Simulation summary

compound & symmetry & case & theory & result & experimental value \\
\hline
InPtLi₂ & F-43m & - & r²SCAN & phonon-limited resistivity at room temperature along the most conductive direction (r2SCAN) 8.95 μΩ cm & - \\
In₃Mg₂Sb₄Cl & I-4m2 & - & a calculation of effective masses (r²SCAN on HSE06's structure, without spin-orbit coupling) & m_h* along the lightest direction 0.77 mₑ; maximum eigenvalue of the hole effective-mass tensor 2.87 mₑ; separation ΔE between the top valence band and the next lower band at the hole band edge 0.00 eV; closest approach in energy of the next band to the lowest conduction band in the vicinity of the CBM 1.25 eV; minimum VB1–VB2 splitting over states near the VBM 0.00 eV; magnitude of the exchange splitting of the conduction band edge 0.00 eV & - \\
Pb₂K₂O₃ & I2₁3 & - & HSE06 & theoretical lowest direct bandgap 2.36 eV & - \\
Th₂CN₄ & P6₃/mmc & - & HSE06 & theoretical lowest direct bandgap 3.13 eV & - \\
Cs₂SCl₅ & P4/mmm & gap: G0W0, wavelength: 589, thickness: 500 & r²SCAN+rVV10 & theoretical Kane energy E_P of the lowest direct interband transition 0.04 eV & - \\
LaIn2I5 & Imm2 & - & r²SCAN+rVV10 & net magnetic moment μ 0.00 Bohr magnetons per atom & - \\
ZrSe₃ & P2₁/m & - & HSE06 & theoretical band gap E_g 1.04 eV & optical gap = 1.25 eV (ZrSe3 type) \\
AuCuPd₂Y₄ & I4/mmm & - & r²SCAN & volume per atom 21.7 Å^3/atom & - \\